DFT results

Within LAK ΔSCF on r2SCAN geometries, a Ga atom (with a share of the trapped electrons; neighbours O at 1.84, 1.87, 1.90 and 1.91 Å; nearest metal In at 3.07 Å; 2.26 Å from the defect) at an O vacancy (charge 0; the missing O was bonded to 1 In, 1 Ga and 1 Zn; nearest metals In at 1.8 Å, Zn at 1.9 Å, Ga at 2.3 Å, In at 2.9 Å and In at 3.5 Å) in amorphous InGaZnO4 (remark: not checked against measurements; a learned potential made the glass) is found to have a Ga 2p chemical shift in binding energy, referenced to the average of all Ga sites in the defect-free film of 0.36 eV.
anyuiite (AuPb$_2$) (r2SCAN-relaxed structure) was studied in r2SCAN + SOC, where its G/A (ballistic) across (001) equals 0.396 ×10¹⁵ S/m², its G/A (ballistic) across (100) equals 0.441 ×10¹⁵ S/m², its G/A (ballistic) across (110) equals 0.456 ×10¹⁵ S/m², its G/A (ballistic) across (101) equals 0.421 ×10¹⁵ S/m² and its G/A (ballistic) across (111) equals 0.438 ×10¹⁵ S/m².
Within r2SCAN+rVV10 on rescaled rev-vdW-DF2 geometries, O absorbed interstitially just under the Si-terminated IrSi(011) surface (axes b < a < c, the most weakly bound atom of an adsorbed layer of 5.1 O atoms/nm² (4 per cell), with the others left on the surface, most stable site up to 2.15 Å deep) (remark: the same calculation in rev-vdW-DF2 missed its lab check on pure metals; the layer reconstructs the surface, and other reconstructions may be lower; a whole plane shifted sideways, so it may depend on the slab's size; metastable, as a structure with another adatom moved lies lower; reference state: metastable, as a structure with a displaced host atom lies lower) is found to have an energy relative to the O adatom of 1.02 eV.
The reaction O-H* + HfCpCl3 → O-HfCl3* + CpH (HfCpCl3 = trichloro(cyclopentadienyl)hafnium) at a full inhibitor layer of (dimethylamino)trimethylsilane (bound by SiMe3(NMe2) + H* → SiC3H9* + C2H7N; 2.5 per nm²) on amorphous HfO2 with 6.7 OH per nm² (1.19 nm² cell) was studied in r2SCAN+rVV10 (remark: one patch of a glass that a learned potential made), where its length of the reacting H–C bond in the transition-state structure equals 1.36 angstrom, its length of the reacting Hf–O bond in the transition-state structure equals 2.19 angstrom, its length of the reacting O–H bond in the transition-state structure equals 1.32 angstrom, its smallest of 5 reacting Hf–C interatomic distances at the saddle point equals 2.60 angstrom and its largest of 5 reacting Hf–C interatomic distances at the saddle point equals 2.67 angstrom.
Within PBE0-D3(BJ), the gas-phase reaction Zn(iPr-amd)(C2H5) → Zn(CH3CH(CH3)NC(CH3)NH)(C2H5) + CH3CHCH2 (iPr-amd: N,N'-diisopropylacetamidinate) (remark: not checked against measurements) is found to have a ΔH$_r$(T = 298 K) of 85.1 kJ mol⁻¹ and a reaction entropy ΔS at T = 298 K and p = 1 bar of 188 J/(mol K).
CH$_2$CNCH$_2$(a) → CH$_2$NCCH(a) + H(a) on NiSi(111)-Ni/Si was studied in harmonic transition-state theory on rev-vdW-DF2 (remark: this method missed its lab check on barriers), where its log10 of the reverse rate coefficient in s⁻¹ per surface site at 300 °C, for unit coverages of the reacting species equals 3.8.
An O atom (bonded to 2 In and 1 Ga; 2.62 Å from the defect) at an O vacancy holding one H (charge -1; as H on metal; the missing O was bonded to 1 In, 2 Ga and 1 Zn; nearest metals Ga at 1.8 Å, In at 2.0 Å, In at 2.2 Å, Zn at 2.5 Å and In at 3.2 Å) in amorphous In-Ga-Zn-O (In:Ga:Zn = 1:2:1) was studied in LAK on r2SCAN geometries (remark: such values missed their lab check; a learned potential made the glass; the structure isn't a minimum in HSE06; metals trap two of the electrons, and in HSE06 such forms are almost never as stable as charge +1), where its NQCC C_Q for ¹⁷O equals 4.39 MHz.
A C atom (in C2H6N; bonded to 3 H and N; one of 2 alike) of reacted Sn(NMe2)4 (split into C6H18N3Sn (on Ru) and C2H6N (on Ru)) on bare Ru(0001) (coverage 0.99 per nm²) was studied in PBEsol ΔSCF on r2SCAN+rVV10 geometries (remark: its lab check passed, but had no case like this; other products may be lower), where its Fermi-referenced C 1s XPS binding energy calibrated to a single measured peak equals 285.14 eV.
Within scalar-relativistic Hartree-Fock, an isolated pair of neutral B and Na atoms (lowest electronic state found, relative to the separate atoms) (remark: not checked against measurements) is found to have an interatomic potential energy U(r) at r = 0.05 Å of 11366.9 eV, an interatomic potential energy U(r) at r = 0.07 Å of 7282.6 eV, an interatomic potential energy U(r) at r = 0.1 Å of 4363.4 eV, an interatomic potential energy U(r) at r = 0.125 Å of 3071.8 eV, an interatomic potential energy U(r) at r = 0.15 Å of 2258.9 eV and an interatomic potential energy U(r) at r = 0.2 Å of 1344.9 eV.
Within collision theory for hard spheres 5 Å across, the gas-phase oxidative addition Rh(EtCp)(CO) + SiH4 → RhH(EtCp)(SiH3)(CO) (remark: not checked against measurements; no saddle was found, and the real rate may be far lower; may be far slower at low pressure) is found to have an upper-bound log₁₀[k$_∞$(100 °C)/(cm³ molec⁻¹ s⁻¹)] of -9.4, an upper-bound log₁₀[k$_∞$(200 °C)/(cm³ molec⁻¹ s⁻¹)] of -9.3, an upper-bound log₁₀[k$_∞$(300 °C)/(cm³ molec⁻¹ s⁻¹)] of -9.3 and an upper-bound log₁₀[k$_∞$(400 °C)/(cm³ molec⁻¹ s⁻¹)] of -9.3.
InSb (F$\bar{4}$3m) (stretched along [100], otherwise unconstrained) was studied in DFT-PBEsol, where its true axial stress σ$_t$ under 15% tensile strain equals 6.32 GPa, its true axial stress σ$_t$ under 17.5% tensile strain equals 7.22 GPa, its true axial stress σ$_t$ under 20% tensile strain equals 7.90 GPa, its true axial stress σ$_t$ under 22.5% tensile strain equals 8.45 GPa, its true axial stress σ$_t$ under 25% tensile strain equals 8.87 GPa and its true axial stress σ$_t$ under 27.5% tensile strain equals 9.01 GPa.
A defect pair of a missing aluminum atom and a boron atom occupying an aluminum lattice site (v$_{\mathrm{Al}}$–B$_{\mathrm{Al}}$) in wurtzite AlN (P6$_3$mc) (charge -2, spin 1/2, about C1 symmetry, nucleus: B with 4 N at 1.59 to 1.68 Å, part of the defect, 1.59 Å from the atom with the most spin) was studied in DFT-HSE06, where its nuclear quadrupole coupling constant of ¹¹B equals 0.39 MHz, its η$_{EFG}$ equals 0.82, its net unpaired spin inside the atomic Voronoi polyhedron equals -0.012 electrons, its s-orbital spin population in the atom's PAW sphere equals -0.005 electrons and its integrated p spin density inside the atomic PAW sphere equals -0.016 electrons.
Within r2SCAN+rVV10//rev-vdW-DF2, Co(CH$_2$CHCH$_2$)(CO)$_3$ on Co(0001) (remark: the same calculation in rev-vdW-DF2 missed its lab check on binding energies; its magnetic state may differ from rev-vdW-DF2's) is found to have an adsorption Gibbs free energy ΔG$_{ads}$(T, p) at T = 200 °C and p = 10 Pa, harmonic approximation of -1.38 eV, an adsorption Gibbs free energy ΔG$_{ads}$(T, p) at T = 300 °C and p = 10 Pa, harmonic approximation of -1.08 eV and an adsorption Gibbs free energy ΔG$_{ads}$(T, p) at T = 400 °C and p = 10 Pa, harmonic approximation of -0.78 eV.
Within transition-state theory on ωB97M-V//PBE0-D3(BJ), the gas-phase reaction HfCp2Cl2 + NH3 → HfCpCl2(NH2) + CpH (remark: not checked against measurements; the barrier from the reactants' complex may be much higher) is found to have a log10 of the rate per molecule in s⁻¹ at a co-reactant partial pressure of 100 Pa and 200 °C of -12.2, a log10 of the rate per molecule in s⁻¹ at a co-reactant partial pressure of 100 Pa and 300 °C of -9.6 and a log10 of the rate per molecule in s⁻¹ at a co-reactant partial pressure of 100 Pa and 400 °C of -7.8.
Within DFT-PBEsol, polar orthorhombic ZrO$_2$ whose cation sites are 6.25% La and 6.25% Gd, with 3.12% of the O sites vacant to compensate (fully relaxed (zero stress), one Zr$_{28}$La$_2$Gd$_2$O$_{62}$ SQS realization, single ferroelectric domain, Voigt axes 1 ∥ long lattice vector and 3 ∥ P counted from fluorite) (remark: not checked against measurements; the polar phase is strongly distorted) is found to have an elastic tensor component C$_{11}$ of 293 GPa, an elastic tensor component C$_{22}$ of 364 GPa, an elastic tensor component C$_{33}$ of 360 GPa, an elastic tensor component C$_{23}$ of 133 GPa, an elastic tensor component C$_{13}$ of 99 GPa and an elastic tensor component C$_{12}$ of 132 GPa.
the aqueous cleavage of the Si-O bond of Si(CH2SiH3)(OH)2-OSiH3 (a cluster model of a low-k film or a silane's monolayer) by HF with H3O⁺ (reactants plus 3 explicit H2O, preformed etchant complex conc. 1 M, associative mechanism) was studied in ωB97M-V/SMD//B3LYP-D4 (remark: this method missed its lab check), where its gas-phase electronic contribution to the activation free energy at 25 °C equals -62.4 kJ mol⁻¹, its continuum solvation contribution to ΔG‡ at 25 °C equals 63.7 kJ mol⁻¹, its zero-point energy contribution to the Gibbs free energy of activation at 25 °C equals 11.8 kJ mol⁻¹, its thermal contribution to the activation enthalpy (excluding zero-point energy) at 25 °C equals 0.1 kJ mol⁻¹ and its activation entropy term −TΔS‡ at 25 °C equals 55.4 kJ mol⁻¹.
Within r2SCAN-D4/SMD//B3LYP-D4, HF-assisted hydrolysis of the Si-F bond of SiH$_2$(SiH$_3$)-F (cluster model of halogen-etched Si) in water (associative pathway, 3 additional explicit waters, etchant concentration 1 mol/L) (remark: this method missed its lab check; no saddle was found, so a constrained structure stands in for it) is found to have a Gibbs free energy of the first transition state (Si-O bond formation) relative to the separated reactants at 25 °C of 38.9 kJ mol⁻¹.
Within transition-state theory on r2SCAN+rVV10, MoCl5 adsorbed on a full inhibitor layer of trimethoxy(propyl)silane (bound by Si(nPr)(OMe)3 + H* → SiC5H13O2* + CH4O; 2.8 per nm²), less one molecule per cell, on amorphous SiO2 with 4.1 OH per nm² (1.45 nm² cell) (remark: not checked against measurements; one patch of a glass that a learned potential made; the slab has a lower form; with estimated vibrations) is found to have an Arrhenius activation energy E$_a$,des for desorption of the intact molecule, T = 400 °C of 1.11 eV, a log10 of the desorption prefactor of the molecularly adsorbed species in s⁻¹ at 400 °C of 18.0, a 250 °C rate constant for desorption as the intact molecule, as log10(k/s⁻¹) of 7.3, a 400 °C rate constant for desorption as the intact molecule, as log10(k/s⁻¹) of 9.7 and a 550 °C rate constant for desorption as the intact molecule, as log10(k/s⁻¹) of 11.2.
An H atom (of a hydroxyl; nearest O at 1.010 and 1.66 Å; its O has Ga at 1.93 Å (which has 4 O), In at 2.28 Å (6 O)) at interstitial H (charge +1; as a hydroxyl; nearest metals Ga at 2.4 Å, In at 2.7 Å, Ga at 2.8 Å, In at 2.8 Å and In at 2.8 Å) in amorphous In-Ga-Zn-O (In:Ga:Zn = 4:2:3) was studied in LAK on r2SCAN geometries (remark: such values missed their lab check, which had only other elements; a learned potential made the glass), where its ²H C_Q equals 0.168 MHz and its quadrupolar asymmetry equals 0.05.
The reaction Cl* + H* → HCl(g) (recombinative desorption) at two neighbouring top atoms (Ge-Cl and Ge-H) on otherwise H-covered Ge(111) (1.25 nm² cell) was studied in r2SCAN+rVV10, where its zero-point energy correction to the reaction energy to the separated products equals -0.06 eV.
Within PBE0-D3(BJ), the gas-phase reaction [AlH2(SMe)]2 → 2 AlH2(SMe) (remark: not checked against measurements) is found to have a dissociation enthalpy ΔH at 298 K of 193.9 kJ mol⁻¹ and a reaction entropy ΔS$_r$ (298 K, 1 bar) of 187 J/(mol K).
Within ωB97M-V//ωB97X-D3(BJ), the gas-phase dissociative ionization e⁻ + Si(CH2tBu)(OMe)3 → Si(OMe)3⁺ + CH2tBu + 2 e⁻ (remark: not checked against measurements) is found to have a thermochemical threshold at 0 K of 10.08 eV.
Interstitial copper (Cu$_{\mathrm{i}}$) diffusion in alpha-Al$_2$O$_3$ (R$\bar{3}$c) (path: the lowest for long-range travel within one plane, charge +1) was studied in DFT-r2SCAN (remark: not checked against measurements), where its diffusion barrier at -1.5% volume change under isotropic (hydrostatic) strain equals 1.970 eV, its diffusion barrier at +1.5% volume change under isotropic (hydrostatic) strain equals 1.774 eV, its migration energy at -2% biaxial strain in the (001) plane equals 2.100 eV, its migration energy at +2% biaxial strain in the (001) plane equals 1.644 eV, its minimum hopping barrier among orientations at ε = -1% under uniaxial stress σ ∥ [100] equals 1.856 eV and its minimum hopping barrier among orientations at ε = +1% under uniaxial stress σ ∥ [100] equals 1.791 eV.
A cobalt atom occupying a silicon lattice site (Co$_{\mathrm{Si}}$) in Ti$_3$SiC$_2$ (P6$_3$/mmc) was studied in RPBE on r2SCAN geometries (remark: not checked against measurements), where its dissolution energy of Co with elemental bulk Co and Si as reference states equals 1.17 eV.